Simulation summary

crystal; space group; method; remark; ΔE_f [eV/atom]
GeO8Si2Sn; C2; DFT (PBE); doubtful: it includes the strain energy of another functional's geometry; -2.12